With r2SCAN meta-GGA, we obtain for LiAsWO6 in Imma a crystal density of 5.060 g/cc, a ⟨dNN⟩ of 1.902 Å, a lattice parameter along the a axis of 6.748 Å, a lattice parameter b of 7.193 Å, a c of 9.781 Å and an average nearest-neighbor distance at the 6-coordinate As site of 1.818 Å.
Calculations on CaTi2Pb2 in P4/nmm, no. 129 with MACE-MPA-0 (machine-learned potential) (remark: doubtful: it relaxed to a cell whose proportions differ from the given one's by over 8%) yield an incompressibility of 49 GPa.
With B3LYP, we obtain for anatase (titanium dioxide) (-2% (001) biaxial strain) a computed band gap Eg of 4.15 eV. When unstrained TiO2 (anatase, I41/amd) is measured, the band gap is 3.2 eV (bulk value).
Calculations on Cu2CoSnS4 in Fmm2 (-1% biaxial strain in the (001) plane) with PET-OMat-S+D3(BJ) (machine-learned potential) yield a strain-induced change in total energy of 0.991 meV/atom and a mean in-plane stress σ∥ (positive = tensile) of -0.801 GPa.
With DFT (PBEsol), we obtain for ordered Cd0.4Mg0.6O in I-4m2, no. 119 a formation energy of -2.00 eV/atom.
Calculations on ZrGeSi2O8 in C2/m with rigid-ion Morse (force field) yield an incompressibility of 292 GPa.
Calculations on hafnium disulfide in Fd-3m, no. 227 (+2% (111) biaxial strain) with DFT (PBEsol) yield a computed band gap Eg of 0.54 eV. In the lab, unstrained HfS2 (P-3m1) shows a band gap of 1.9 eV.
Calculations on Cs6Mn2O7 in P21/c, no. 14 with r2SCAN meta-GGA yield a magnetization M of 0.00 μB per atom.